Simulation summary

* tetragonal Ti2MnRh2CuGa2 (P-4m2): PBEsol density of states within about 0.2 eV of the Fermi level 0.345 states/eV per atom, shear modulus (Hill average) 85.80 GPa, Young's modulus (Hill average) 225.2 GPa, elastic constant C11 327.1 GPa, elastic constant C12 112.9 GPa, elastic constant C13 162.8 GPa
* tetragonal CdCuAs (I41md): r2SCAN density of states within about 0.2 eV of the Fermi level 0.287 states/eV per atom